{"compound": "tetragonal GeSi2", "space_group": "I41/amd", "system": "pressure: 1.5 GPa", "method": "r2SCAN", "relative volume change [%]": -1.613}
{"compound": "trigonal Al3NPAs", "space_group": "P3m1", "system": "pressure: 4 GPa", "method": "r2SCAN", "relative volume change [%]": -3.664}
{"compound": "hexagonal HfTe2", "space_group": "P63mc", "system": "pressure: 4.5 GPa", "method": "r2SCAN+D3(BJ)", "relative volume change [%]": -11.54}
{"compound": "tetragonal Pd3Au", "space_group": "I4/mmm", "system": "pressure: 8 GPa", "method": "r2SCAN", "relative volume change [%]": -3.982}
{"compound": "trigonal Te", "space_group": "P3121", "system": "pressure: 1 GPa", "method": "r2SCAN", "relative volume change [%]": -5.769}
{"compound": "rutile-type ZrO2", "system": "pressure: 2 GPa", "method": "r2SCAN", "relative volume change [%]": -0.930}
{"compound": "tetragonal ordered Mg0.5Zn0.5O", "space_group": "P4/mmm", "system": "pressure: 10 GPa", "method": "r2SCAN", "relative volume change [%]": -4.895}
{"compound": "tetragonal SrAgBi", "space_group": "I41md", "system": "pressure: 2 GPa", "method": "r2SCAN", "relative volume change [%]": -4.343}
{"compound": "tetragonal ordered PdNi2Zn0.5Cd2.5", "space_group": "I4/mmm", "system": "pressure: 3 GPa", "method": "r2SCAN", "relative volume change [%]": -2.110}
{"compound": "trigonal Pb2SnS2Te", "space_group": "P-3m1", "system": "pressure: 4 GPa", "method": "r2SCAN", "relative volume change [%]": -6.530}
{"compound": "tetragonal ordered Sc0.5Ga0.25Al0.25N", "space_group": "P4/mmm", "system": "pressure: 2.5 GPa", "method": "HSE06", "relative volume change [%]": -1.075}
{"compound": "tetragonal MgB2GeN4", "space_group": "I-42m", "system": "pressure: 8 GPa", "method": "r2SCAN", "relative volume change [%]": -2.974}
{"compound": "hexagonal MoN2", "space_group": "P63/mmc", "system": "pressure: 5 GPa", "method": "r2SCAN", "relative volume change [%]": -1.430}
{"compound": "Li2TlI3", "space_group": "P-4m2", "system": "at 1 GPa", "method": "r2SCAN", "relative volume change [%]": -5.027}
{"compound": "rhombohedral TiSiC2", "space_group": "R3m", "system": "pressure: 1.5 GPa", "method": "r2SCAN", "relative volume change [%]": -0.768}
{"compound": "rhombohedral Ga2Al3N3P2", "space_group": "R3m", "system": "pressure: 7.5 GPa", "method": "r2SCAN", "relative volume change [%]": -5.069}
{"compound": "rhombohedral ordered Zr0.75Ti0.25S2", "space_group": "R-3m", "system": "pressure: 2 GPa", "method": "r2SCAN+D3(BJ)", "relative volume change [%]": -5.025}
{"compound": "trigonal ordered Hf0.6Zr0.4S1.2Se0.8", "space_group": "P3m1", "system": "pressure: 2 GPa", "method": "r2SCAN+D3(BJ)", "relative volume change [%]": -5.137}
{"compound": "trigonal BaSbAsO6", "space_group": "P312", "system": "pressure: 4 GPa", "method": "HSE06", "relative volume change [%]": -3.570}
{"compound": "rhombohedral Pb2SnBr6", "space_group": "R-3m", "system": "pressure: 4 GPa", "method": "r2SCAN+rVV10", "relative volume change [%]": -13.33}
{"compound": "SrMg2TeO6", "space_group": "R-3", "system": "at 7.5 GPa", "method": "r2SCAN", "relative volume change [%]": -4.932}
{"compound": "wurtzite AlP", "space_group": "P63mc", "system": "at 1.5 GPa", "method": "r2SCAN", "relative volume change [%]": -1.584}
{"compound": "zircon-type ScVO4", "space_group": "I41/amd", "system": "pressure: 2 GPa", "method": "HSE06", "relative volume change [%]": -1.183}
{"compound": "trigonal ordered Ge0.25Si0.75", "space_group": "P3m1", "system": "pressure: 4 GPa", "method": "r2SCAN", "relative volume change [%]": -3.938}